r2SCAN predicts that TiIrPtGa [I-4m2] has an ε′(633 nm) of 17 and an imaginary permittivity ε″ at 633 nm of 21. r2SCAN gives ScAg₃Zn₄ [P4/mmm] an ε′(633 nm) of -4.1 and an imaginary permittivity ε″ at 633 nm of 15. r2SCAN predicts that La4RuRh2 [C2/m] has an ε′(633 nm) of 5.4 and an imaginary permittivity ε″ at 633 nm of 22. r2SCAN gives Cu₃Au₂Ge [Cmmm] an ε′(633 nm) of -12 and an imaginary permittivity ε″ at 633 nm of 15. r2SCAN gives Mn₂TiAl [P4/mmm] an ε′(633 nm) of 3.9 and an imaginary permittivity ε″ at 633 nm of 19. r2SCAN gives SrAu2In6 [P4/mmm] an ε′(633 nm) of -28 and an imaginary permittivity ε″ at 633 nm of 20. r2SCAN gives YSc3Ir2 [Pmc21] an ε′(633 nm) of 2.9 and an imaginary permittivity ε″ at 633 nm of 16. r2SCAN gives SrNiPdAs₂ [P4/nmm] an ε′(633 nm) of -5.1 and an imaginary permittivity ε″ at 633 nm of 7.5. r2SCAN predicts that HoPd₂Sn [Fm-3m] has an ε′(633 nm) of -5.9 and an imaginary permittivity ε″ at 633 nm of 13. r2SCAN gives Ag3Zn [P63/mmc] an ε′(633 nm) of -22 and an imaginary permittivity ε″ at 633 nm of 4.7. r2SCAN predicts that Mo2N [R-3m] has an ε′(633 nm) of 3.9 and an imaginary permittivity ε″ at 633 nm of 24. r2SCAN gives Sc₆OsZn₅ [Cmmm] an ε′(633 nm) of 6.8 and an imaginary permittivity ε″ at 633 nm of 17. r2SCAN predicts that Ni₃Zn₂Ga₂ [R-3m] has an ε′(633 nm) of -10 and an imaginary permittivity ε″ at 633 nm of 13. r2SCAN predicts that Y₄Au₃Ga [Pmm2] has an ε′(633 nm) of -5.9 and an imaginary permittivity ε″ at 633 nm of 15. r2SCAN predicts that MgIr₂Si [Cmcm] has an ε′(633 nm) of 2.2 and an imaginary permittivity ε″ at 633 nm of 11. r2SCAN gives BaPd12B6 [R-3m] an ε′(633 nm) of -1.2 and an imaginary permittivity ε″ at 633 nm of 18. r2SCAN predicts that Ca₃Ru₄Ge₄ [I-43m] has an ε′(633 nm) of 1.2 and an imaginary permittivity ε″ at 633 nm of 11. r2SCAN gives ScHfPTe [R3m] an ε′(633 nm) of 2.4 and an imaginary permittivity ε″ at 633 nm of 11. r2SCAN predicts that BaRh₄P₂ [P4₂/mnm] has an ε′(633 nm) of -6.4 and an imaginary permittivity ε″ at 633 nm of 24. r2SCAN gives Y₆RhCu₅ [Cmmm] an ε′(633 nm) of -3.3 and an imaginary permittivity ε″ at 633 nm of 6.8. r2SCAN gives Rh₄AuZn₅ [P4/mmm] an ε′(633 nm) of -4.0 and an imaginary permittivity ε″ at 633 nm of 18. r2SCAN gives Ir₅Ga [Cmmm] an ε′(633 nm) of -9.0 and an imaginary permittivity ε″ at 633 nm of 41. r²SCAN+rVV10 gives Hf₂CBi₂ [R-3m] an ε′(633 nm) of -3.7 and an imaginary permittivity ε″ at 633 nm of 21. r2SCAN gives BaCuAuGe₂ [I-4m2] an ε′(633 nm) of 5.1 and an imaginary permittivity ε″ at 633 nm of 14. r2SCAN predicts that Sr₂Zn₅Ga [Cmcm] has an ε′(633 nm) of -9.4 and an imaginary permittivity ε″ at 633 nm of 17. r2SCAN predicts that LaMgAg₄ [F-43m] has an ε′(633 nm) of -10 and an imaginary permittivity ε″ at 633 nm of 14. r2SCAN predicts that Y₃Au₂Zn₉ [Immm] has an ε′(633 nm) of -10 and an imaginary permittivity ε″ at 633 nm of 20. r2SCAN gives BaRh₂P₄ [I4/mmm] an ε′(633 nm) of 2.1 and an imaginary permittivity ε″ at 633 nm of 12. r2SCAN gives Ca₄Pd₂Zn₃ [C2/m] an ε′(633 nm) of -11 and an imaginary permittivity ε″ at 633 nm of 9.1. r2SCAN gives Zr3Ni2PtAl3 [P-62m] an ε′(633 nm) of 1.2 and an imaginary permittivity ε″ at 633 nm of 22. r2SCAN gives Ag₆Al₅ [Cm] an ε′(633 nm) of -23 and an imaginary permittivity ε″ at 633 nm of 21. r2SCAN gives In₅Bi [Cmmm] an ε′(633 nm) of -32 and an imaginary permittivity ε″ at 633 nm of 24.